Computed values

ordered ScTa₀.₅Nb₀.₅O₄ in P2; PBEsol; me* 1.94 m_e